Compound & Symmetry & System & Theory & Result \\
\hline
SrTeO4 & - & (100) film, about 8 Å thick, with Se for the outermost O & vdW-DF3-opt2 & electron affinity 5.3 eV \\
RhPdGa & I4mm & - & PET-OMAD-S (machine-learned potential) & lowest optical phonon at the zone centre (negative if imaginary) 122.7 cm⁻¹ \\